First-principles data

- Co2Ni2GeSi3 in Pm: DFT (PBEsol) (remark: doubtful: the cell and its end members may not have kept one structure) energy of mixing from Ni4GeSi3 and Co4GeSi3 in the Pm structure -18.55 meV/atom